[HSE06-D3(BJ)//r²SCAN+rVV10] SiOCH model surface of methylated a-SiO₂ (2.8 Si-CH₃/nm², 1.4 OH/nm²), dichlorodimethylsilane adsorbed, 1.45 nm² cell (remark: not checked against measurements; one patch of a glass that a learned potential made; the slab may have a lower form): molecular adsorption energy (negative if bound) = -0.71 eV
[r²SCAN+rVV10] pristine W(110), (cyclopentadienyl)tris(dimethylamido)hafnium adsorbed on a full inhibitor layer of benzotriazole (bound by benzotriazole → C6H5N3*; 2.0 per nm²), 1.48 nm² cell (remark: not checked against measurements; the adsorbed precursor has a lower state, perhaps behind a barrier): molecular adsorption energy (negative if bound) = -1.25 eV
[r²SCAN+rVV10] bare TiN(100), bis(ethylbenzene)molybdenum adsorbed on a full inhibitor layer of trimethoxy(propyl)silane (bound by Si(nPr)(OMe)3 → SiC5H13O2* + CH3O*; 1.7 per nm²), 1.78 nm² cell (remark: not checked against measurements): molecular adsorption energy (negative if bound) = -0.63 eV
[optB88-vdW//r²SCAN+rVV10] amorphous Al2O3 with 7.2 OH per nm², MoCl5 adsorbed on a full inhibitor layer of 1,2,4-triazole (bound by triazole + OH* → C2H2N3* + H2O; 2.7 per nm²), 1.11 nm² cell (remark: not checked against measurements; one patch of a glass that a learned potential made; the slab has a lower form): molecular adsorption energy (negative if bound) = -1.75 eV
[r²SCAN+rVV10] amorphous Si₃N₄ with 4.3 NH₂ and 4.3 NH per 100 Å² of surface, tetraisopropoxohafnium adsorbed on a full inhibitor layer of acetic acid (bound by AcOH + NH2* → C2H3O2* + NH3; 4.3 per nm²), 1.16 nm² cell (remark: not checked against measurements; crowded by its periodic images; one patch of a glass that a learned potential made; the slab has a lower form): molecular adsorption energy (negative if bound) = -1.13 eV
[rev-vdW-DF2//r²SCAN+rVV10] (0001) surface of wurtzite CoO bearing 5.7 bridging OH groups per square nanometre, representing cobalt native oxide, HfCl4 adsorbed on a full inhibitor layer of acetic acid (bound by AcOH + OH* → C2H3O2* + H2O; 5.7 per nm²), 1.40 nm² cell (remark: not checked against measurements; includes a rearrangement of the surface; this method nearly closes the oxide's gap): molecular adsorption energy (negative if bound) = -0.28 eV
[rev-vdW-DF2//r²SCAN+rVV10] non-crystalline HfO₂ with 6.7 surface OH groups per square nanometer, tetrakis(dimethylamido)hafnium adsorbed on a full inhibitor layer of methanethiol (bound by MeSH + OH* → CH3S* + H2O; 3.3 per nm²), 1.19 nm² cell (remark: not checked against measurements; one patch of a glass that a learned potential made): molecular adsorption energy (negative if bound) = -0.85 eV
[rev-vdW-DF2//r²SCAN+rVV10] amorphous WO3 with 4.1 OH per nm² (a model of tungsten's native oxide), tricarbonyl(trimethylenemethane)ruthenium adsorbed, 1.46 nm² cell (remark: not checked against measurements; one patch of a glass that a learned potential made): molecular adsorption energy (negative if bound) = -0.59 eV
[RPBE//r²SCAN+rVV10] clean NiSi(010) facet (space group No. 62 in the Pnma setting, shortest lattice vector b), H2 adsorbed, 1.13 nm² cell (remark: not checked against measurements; the slab has a lower form): molecular adsorption energy (negative if bound) = 0.02 eV
[optB88-vdW//r²SCAN+rVV10] hydroxylated monoclinic ZrO2(-111), with 4.5 bridging OH per nm², carrying the product of O-H* + RuO4 → O-RuO3(OH)*, H2 adsorbed, 1.33 nm² cell (remark: not checked against measurements): molecular adsorption energy (negative if bound) = -0.10 eV
[r²SCAN+rVV10] pristine Ru(0001), tricarbonyl(trimethylenemethane)ruthenium adsorbed on a full inhibitor layer of butylphosphonic acid (bound by BuPO3H2 → PC4H10O3* + ½ H2; 5.7 per nm²), 1.57 nm² cell (remark: not checked against measurements; the reference layer relaxed to a lower form): molecular adsorption energy (negative if bound) = -0.40 eV
[HSE06-D3(BJ)//r²SCAN+rVV10] Si(110), with one H on each top Si atom, BCl3 adsorbed, 1.25 nm² cell (remark: not checked against measurements): molecular adsorption energy (negative if bound) = -0.36 eV
[optB88-vdW//r²SCAN+rVV10] non-crystalline TiO₂ with 4.1 surface OH groups per square nanometer, HfCl4 adsorbed on a full inhibitor layer of butanethiol (bound by BuSH + OH* → C4H9S* + H2O; 2.7 per nm²), 1.46 nm² cell (remark: not checked against measurements; one patch of a glass that a learned potential made): molecular adsorption energy (negative if bound) = -1.89 eV
[r²SCAN+rVV10] bare Cu(111), MoOCl4 adsorbed, 0.88 nm² cell: molecular adsorption energy (negative if bound) = -3.01 eV
[rev-vdW-DF2//r²SCAN+rVV10] pristine Mo(110), phenylphosphonic acid adsorbed, 1.12 nm² cell (remark: this method missed its lab check on desorption): molecular adsorption energy (negative if bound) = -3.79 eV
[r²SCAN+rVV10] model ruthenium native oxide, disordered RuO₂ on Ru(0001), OH density 3.8 per nm², acetylacetone (enol) adsorbed, 1.57 nm² cell (remark: not checked against measurements; one patch of a glass that a learned potential made): molecular adsorption energy (negative if bound) = -1.42 eV